Calculations on a Sb-on-Si substitution (4-fold site) in rhombohedral NiCoMo2Si2 in R3m, rhombohedral (1 in 8) with HSE06 hybrid DFT (remark: doubtful: it includes the strain energy of another functional's geometry) yield a substitutional energy of 0.71 eV.
With DFT (PBEsol), we obtain for a Bi-on-Cd substitution (site 3 of 4) in triclinic Zn2Cd4S3Te3 in P1, triclinic (1 in 8) a substitutional energy of 1.82 eV.
With r2SCAN+D3(BJ)-ATM, we obtain for a Ge-on-C substitution in hexagonal Ti3C2Si in P6_3/mmc, hexagonal (1 in 16) a substitutional energy of 4.22 eV.
Calculations on a Si-on-In substitution in hexagonal InHf3N2 in P6_3/mmc, hexagonal (1 in 6) with r2SCAN meta-GGA yield a substitutional energy of -0.10 eV.
Calculations on a N-on-S substitution (next to 2 S) in monoclinic TlKS3 in Cc, monoclinic (1 in 18) with HSE06 hybrid DFT (remark: doubtful: it includes the strain energy of another functional's geometry) yield a substitutional energy of 2.12 eV.
With r2SCAN meta-GGA, we obtain for a Cd-on-Au substitution (6-fold site) in monoclinic SnAu9Ca2 in C2/m, monoclinic (1 in 27) (remark: doubtful: two programs disagree under PBEsol) a substitutional energy of -0.12 eV.
Calculations on a P-on-Ge substitution (site 4 of 4) in tetragonal Sn5Ge7 in P-4m2, tetragonal (1 in 14) with HSE06 hybrid DFT (remark: doubtful: it includes the strain energy of another functional's geometry) yield a substitutional energy of 0.48 eV.
With HSE06 hybrid DFT, we obtain for Au substituting for Sn in fluorite-type PtSn2 in Fm-3m (1 in 16) (remark: doubtful: it includes the strain energy of another functional's geometry) a substitutional energy of 0.29 eV.
With DFT (PBEsol), we obtain for a P-on-N substitution in beta-TaNO (1 in 16) (remark: doubtful: the cell isn't fully relaxed) a substitutional energy of 4.54 eV.
Calculations on substitutional Si in bcc Mo (1 in 32) with HSE06 hybrid DFT (remark: doubtful: it includes the strain energy of another functional's geometry) yield a substitutional energy of -0.64 eV.
Calculations on a S-on-O substitution (next to 4 V) in cubic V2Si2O7 in Fd-3m, cubic (1 in 28) with SOGGA11 (remark: doubtful: it includes the strain energy of another functional's geometry) yield a substitutional energy of 4.33 eV.
With r2SCAN meta-GGA, we obtain for a Si-on-As substitution (site 3 of 7) in monoclinic Al2GaIn4As7 in Cm, monoclinic (1 in 21) a substitutional energy of 1.95 eV.
With PET-OMat-S+D3(BJ) (machine-learned potential), we obtain for I substituting for Se (site 2 of 4) in InGa3Se4 in Pmm2 (1 in 16) a substitutional energy of 0.59 eV.
Calculations on a vanadium-on-Nb substitution in tetragonal Ni2FeNb in I4/mmm, tetragonal (1 in 9) with PET-OMat-S (machine-learned potential) yield a substitutional energy of 0.01 eV.
With DFT-LDA, we obtain for a Ca-on-Y substitution (site 1 of 3) in rhombohedral In2Sc2Y3N7 in R3m, rhombohedral (1 in 9) (remark: doubtful: it includes the strain energy of another functional's geometry) a substitutional energy of 2.33 eV.
With mBEEF, we obtain for a Bi-on-Se substitution (site 3 of 6) in monoclinic MoWNbSe6 in Cm, monoclinic (1 in 18) (remark: doubtful: it includes the strain energy of another functional's geometry) a substitutional energy of 1.92 eV.
Calculations on Cd substituting for Na in NaInGe in F-43m (1 in 8) with DFT-LDA (remark: doubtful: it includes the strain energy of another functional's geometry) yield a substitutional energy of 1.09 eV.
Calculations on a Ge-on-As substitution (site 1 of 2) in orthorhombic ordered GaAs0.75Sb0.25 in Pmm2, orthorhombic (1 in 12) with PET-MAD-S 1.6 (machine-learned potential) yield a substitutional energy of 0.96 eV.
With PET-MAD-S 1.6 (machine-learned potential), we obtain for a Ta-on-Mo substitution in monoclinic ordered W0.75Mo0.25 in C2/m, monoclinic (1 in 8) a substitutional energy of -0.38 eV.
With r2SCAN+SOC, we obtain for a Na-on-Ge substitution in A15 Nb3Ge (1 in 8) a substitutional energy of 4.65 eV.
Calculations on a B-on-C substitution in tetragonal CoYC in P4_2/mmc, tetragonal (1 in 8) with DFT (PBEsol) yield a substitutional energy of 1.04 eV.
Calculations on a N-on-O substitution (site 3 of 4) in monoclinic Ga4BaO7 in C2/c, monoclinic (1 in 14) with r2SCAN meta-GGA yield a substitutional energy of 4.83 eV.
With r2SCAN meta-GGA, we obtain for an Ag-on-In substitution in hexagonal In2RuHf6 in P-62m, hexagonal (1 in 6) a substitutional energy of 1.23 eV.
Calculations on a P-on-Se substitution (site 1 of 3) in triclinic ordered NbMoS2.5Se1.5 in P1, triclinic (1 in 6) with DFT-LDA (remark: doubtful: it includes the strain energy of another functional's geometry) yield a substitutional energy of 1.31 eV.